Computed values

According to mBEEF, SnMg2Cs4Si (Amm2, orthorhombic) has a formation energy of -0.08 eV/atom. According to HSE06, LiNbRhIn (F-43m) has a formation energy of -0.52 eV/atom. At the PBEsol level, PdRuGe2Si2 (R-3m, rhombohedral) shows a formation energy of -0.22 eV/atom. According to LDA, C30H20OS (P-1) (remark: doubtful: it includes the strain energy of another functional's geometry) has a formation energy of 0.00 eV/atom. According to PBEsol, GdCd2 (Fd-3m, cubic) has a formation energy of -0.32 eV/atom. At the r2SCAN+D4 level, Hg2SiTe4 (I-42m, tetragonal) shows a formation energy of -0.14 eV/atom. At the N12 level, Al2CuPt2CoTa2 (P-4m2, tetragonal) (remark: doubtful: it includes the strain energy of another functional's geometry) shows a formation energy of -0.44 eV/atom. At the OFR2 level, CuCrNb4B4 (P4/m, tetragonal) shows a formation energy of -0.62 eV/atom. According to HSE06, Ta2W6NbCo (Amm2) (remark: doubtful: it includes the strain energy of another functional's geometry) has a formation energy of -0.02 eV/atom. At the r2SCAN+rVV10 level, Mg2Sn2SeTe3 (P3m1, trigonal) shows a formation energy of -0.50 eV/atom. At the RPA@r2SCAN level, Hf2CN (C2/m, monoclinic) shows a formation energy of -1.49 eV/atom. At the r2SCAN+SOC level, Y2La4Ge3Se3 (C2/m, monoclinic) shows a formation energy of -1.65 eV/atom.